Calculated properties

| Crystal | Symmetry | Case | Theory | Remark | Result |
|---|---|---|---|---|---|
| gaseous WO2(OH)(OtBu) | - | name: (tert-butoxo)(hydroxo)dioxotungsten | binary-encounter-Bethe (BEB) theory on Hartree-Fock orbitals with an ωB97M-V threshold | not checked against measurements; Hartree-Fock's electronic state may differ from DFT's | maximum total electron-impact ionization cross section 19.0 Å²; incident electron energy at maximum ionization cross section 88 eV |
| pair of neutral Fe and Tl atoms in vacuum | - | lowest electronic state found, spin-unrestricted | scalar-relativistic CCSD(T) | less sure, as one determinant describes the pair poorly; unlike r2SCAN's | net number of unpaired electrons at 1.6 Å 1 |
| atomic O coadsorbed with 15.7 preadsorbed Si atoms per nm² on Ru(0001) | - | 1.02 nm² cell | rev-vdW-DF2 | this method missed its lab check on clean surfaces; the layer is metastable | E<sub>form</sub> using H<sub>2</sub>O gas and H<sub>2</sub> gas as references -0.60 eV; adsorption energy penalty vs. the clean surface (positive = weaker binding) 0.03 eV |
| wurtzite cadmium sulfide | - | Hf<sub>Cd</sub> center | r2SCAN+rVV10 with HSE06 band edges | a further charge may be stable | most positive thermodynamically stable charge state 2 e; lowest stable charge state 0.00 e |
| polar orthorhombic (space group No. 29) HfO<sub>2</sub> co-substituted with Al (6.25% of cation sites) and Sc (6.25% of cation sites) plus compensating O-site vacancies (3.12% of O sites) | - | stress-free, one quasi-random Hf28Al2Sc2O62 cell, single domain, axis 1 the long one and 3 along the polarization as counted from fluorite | r2SCAN+rVV10 | not checked against measurements; uncertain, as one strain is very soft; functionals disagree widely | piezoelectric coefficient d<sub>33</sub> 5.9 pm/V |
| ScAl7N8 | Cm | P on Sc's site, an ordered alloy, in the growth that favours it most, with chemical potentials relative to the elements of -0.12 eV for P and -3.27 eV for Sc | r2SCAN with HSE06 band edges | the host itself is unstable; the chemical potentials are unsure; not checked against measurements | formation energy in the +2 charge state with the Fermi level at the valence band maximum -6.18 eV; formation energy in the 0 charge state with the Fermi level at the valence band maximum 2.42 eV; ΔH<sub>f</sub> (E<sub>F</sub> = E<sub>VBM</sub> + E<sub>g</sub>/2) -0.84 eV |
| added Cu atom in a-CaMgSi<sub>2</sub>O<sub>6</sub> | - | mean over cells' lowest sites | HSE06 on r2SCAN geometries | not checked against measurements; a learned potential made the glass | E(2+/1+) - E<sub>VBM</sub> 1.99 eV; E(1+/1-) - E<sub>VBM</sub> 4.51 eV |
| amorphous Si3N4 with 4.3 NH2 and 4.3 NH per nm² | - | reaction [C5HF6O2]* + Mo(CO)6 → [C5HF6O2]Mo(CO)5* + CO at a full inhibitor layer of hexafluoroacetylacetone (enol) (bound by Hhfac + NH2* → C5HO2F6* + NH3; 1.7 per nm²), less one molecule per cell,, 1.16 nm² cell, gas at 10 Pa | transition-state theory on optB88-vdW//r2SCAN+rVV10 | not checked against measurements; its edge-sharing tetrahedra may be unusually reactive; one patch of a glass that a learned potential made; the slab has a lower form; with estimated vibrations | Arrhenius activation energy for reaction from the adsorbed state (250 °C) 1.47 eV; log10(k/s⁻¹) from the adsorbed state at 250 °C -1.2; common logarithm of the rate coefficient for the reverse process (per second) at 250 °C 8.2; log10[k<sub>des</sub>(product) (s⁻¹)] at 250 °C 12.7; log10 of the reaction probability per impingement at T = 250 °C -10.1 |